First-principles data

1. BaCaZn4O6 (C2/m): HSE06 (remark: doubtful: the cell and its end members may not have kept one structure) energy of mixing from BaZn2O3 and CaZn2O3 in the Immm structure 28.78 meV/atom